At the hybrid DFT (HSE06) level, Cd2WS4Br2 [Cm] shows a calculated band gap E_g of 2.14 eV.

At the hybrid DFT (HSE06) level, La3CuGeO7 [P63] shows a calculated band gap E_g of 3.34 eV.

According to hybrid DFT (HSE06), Rb2TaNbO6 [C2/m] has a calculated band gap E_g of 4.71 eV.

At the hybrid DFT (HSE06) level, SnTaNF4 [P4] shows a calculated band gap E_g of 3.06 eV.